rearranged form of fluorinated β-Ga2O3(010), with terminal F and bridging F, recoil ejection of F from the surface, θ = 25° from the outward normal, φ random over open azimuths, highest atom F bound to the surface by 1 F-Ga bond, 1.37 nm² cell, T = 0 K
functional: DFT-r2SCAN
F–Ga distance (bond to the surface, before recoil): 1.73 Å
atoms-in-molecules (AIM) charge on the kicked F before the impulse: -0.67 e
average Bader charge on the bonded Ga neighbours prior to recoil: 2.04 e